Computed values

Q: What does PBEsol give for Ag3 La4 Pd1 (space group Pmm2)?
A: The bulk modulus is 56 GPa.

Q: What does r2SCAN give for Nb4AlSn (space group I422)?
A: The bulk modulus is 159 GPa.

Q: What does PBEsol give for Al1 Fe2 Si1 (space group P4/mmm)?
A: The bulk modulus is 226 GPa.

Q: What does MACE-MPA-0 (machine-learned potential) give for C1 Ca2 Ni6 Si1 (space group R-3m)?
A: The bulk modulus is 114 GPa.